Computed values

Crystal & System & Functional & Remark & Defect level E(-2/-3) − E_v, (001) biaxial strain of -2% [eV] \\
\hline
4H-carborundum & Be on the Si site paired with B on the C site, minimum-energy configuration at every charge state & HSE & the pair may not be bound; a charge isn't stable at this strain; not checked against measurements & 3.071 \\